rev-vdW-DF2 run on α-cristobalite SiO2(101) with a single-silanol density of 4.9 nm⁻², band of the rock of CH3 bonded to Si (the highest in wavenumber of 3 such; 3 modes per cell) at the reacting site before the step O-SiMe3* + AlMe3 → O-AlMe2* + SiMe4 (earlier: SiMe3(NMe2) binds at O-H and loses NMe2 as HNMe2), supercell cross-section 1.6 nm² (remark: such values missed their lab check in r2SCAN+rVV10) finished: intensity-weighted mean harmonic frequency = 839 cm⁻¹